With PET-MAD-S 1.6+D3(BJ) (machine-learned potential), we obtain for TiSn2S6 in No. 12 (remark: without LO-TO splitting) a highest optical phonon frequency at Γ of 367 1/cm.

Calculations on ZrTiVN3 in No. 156 with r²SCAN (remark: without LO-TO splitting) yield a highest optical phonon frequency at Γ of 591 1/cm.

Calculations on Pb2CGe in No. 160 with PET-MAD-S 1.6 (machine-learned potential) (remark: without LO-TO splitting) yield a highest optical phonon frequency at Γ of 450 1/cm.

Calculations on RuCoSi2 in P4/mmm with PBEsol (remark: without LO-TO splitting) yield a highest optical phonon frequency at Γ of 468 1/cm.

Calculations on TiMnGa2 in No. 47 with MACE-MPA-0 (machine-learned potential) (remark: without LO-TO splitting) yield a highest optical phonon frequency at Γ of 256 1/cm.

Calculations on TiTaSi2 in No. 166 with PET-OMat-S (machine-learned potential) (remark: without LO-TO splitting) yield a highest optical phonon frequency at Γ of 376 1/cm.

Calculations on In5P3As2 in R3m with PBEsol (remark: without LO-TO splitting) yield a highest optical phonon frequency at Γ of 322 1/cm.

With LDA, we obtain for BiSbSeTe2 in No. 160 (remark: without LO-TO splitting) a highest optical phonon frequency at Γ of 164 1/cm.

With PBE, we obtain for In2PSb in No. 166 (remark: without LO-TO splitting) a highest optical phonon frequency at Γ of 166 1/cm.

Calculations on YSc2N3 in No. 164 with PET-OMat-S (machine-learned potential) (remark: without LO-TO splitting) yield a highest optical phonon frequency at Γ of 606 1/cm.

With PBEsol, we obtain for Ni2GeSi in No. 11 (remark: without LO-TO splitting) a highest optical phonon frequency at Γ of 388 1/cm.

With MACE-MPA-0 (machine-learned potential), we obtain for In2Al5 in No. 166 (remark: without LO-TO splitting) a highest optical phonon frequency at Γ of 264 1/cm.

With PBEsol, we obtain for InScO3 in No. 161 (remark: without LO-TO splitting) a highest optical phonon frequency at Γ of 624 1/cm.

Calculations on IrNiGaBi in Pmn21 with PET-OMat-S (machine-learned potential) (remark: without LO-TO splitting) yield a highest optical phonon frequency at Γ of 236 1/cm.

With PBE, we obtain for WMoN2 in No. 194 (remark: without LO-TO splitting) a highest optical phonon frequency at Γ of 613 1/cm.

With PBE, we obtain for SrZnAlSi2 in P3m1 (remark: without LO-TO splitting) a highest optical phonon frequency at Γ of 350 1/cm.

With SevenNet-0 (machine-learned potential), we obtain for Ga2AlAs2Sb in No. 44 (remark: without LO-TO splitting) a highest optical phonon frequency at Γ of 311 1/cm.

Calculations on HfTiN in No. 65 with PBEsol (remark: without LO-TO splitting) yield a highest optical phonon frequency at Γ of 617 1/cm.

Calculations on Ti2Mo5 in No. 12 with EAM (force field) (remark: without LO-TO splitting) yield a highest optical phonon frequency at Γ of 308 1/cm.

Calculations on TaW3 in No. 65 with PET-OMat-S (machine-learned potential) (remark: without LO-TO splitting) yield a highest optical phonon frequency at Γ of 206 1/cm.

Calculations on YNbO4 (yttrium niobate) in No. 4 with SevenNet-l3i5 (machine-learned potential) (remark: without LO-TO splitting) yield a highest optical phonon frequency at Γ of 726 1/cm. As measured, YNbO4 (M fergusonite (monoclinic), C2/c) has a highest zone-centre phonon of 832 cm⁻¹ (Raman-active modes only, Raman spectroscopy).

Calculations on MgCd3S2Te2 in No. 160 with PET-OMAD-S (machine-learned potential) (remark: without LO-TO splitting) yield a highest optical phonon frequency at Γ of 356 1/cm.

With PET-OMat-S (machine-learned potential), we obtain for GeSi2C2Sn in No. 156 (remark: without LO-TO splitting) a highest optical phonon frequency at Γ of 764 1/cm.

Calculations on HgZnSeTe in No. 156 with LDA (remark: without LO-TO splitting) yield a highest optical phonon frequency at Γ of 189 1/cm.